Computed values

borosilicate glass with four B to 15 Si (modelled as Si30B8O72), reaction B-O + H2 → B-H + H-O of one molecule with one B-O bond, at one 1.37 Å bond picked for a low transition state, with the attacked B bonded to 3 O, and the leaving O to 1 B and 1 Si at an angle of 124° to the bond, in the product by r2SCAN+rVV10 (remark: the glass is a bond-switching model) → r(B_attacked–O_leaving) 2.40 Å, distance between the attacked B and the attacking H of the molecule 1.19 Å, H···H distance (attacking atom of the molecule to transferred atom) 2.54 Å, internuclear distance r from the migrating H to the leaving-group O 0.97 Å